Mn-Co-Al compound MnCoAl2 (space group No. 123) / HSE06 hybrid DFT (remark: doubtful) / average volume per atom 13.5 A^3/atom
magnesium cadmium sulfide (MgCd3S4) (space group No. 160) / GW (G0W0@r2SCAN) / computed E_gap 2.59 eV